formula & symmetry & case & functional & remark & substitutional energy [eV] \\
\hline
hexagonal GaInS₃ & P6₁ & Cl_{S} center (site 2 of 3), 1 in 18 & r²SCAN+D4 & doubtful: it includes the strain energy of another functional's geometry & 0.63 \\
tetragonal Ir₅NbTa₄ & P4/mmm & Ti_{Ta} center (site 2 of 2), 1 in 16 & r²SCAN & - & -0.42 \\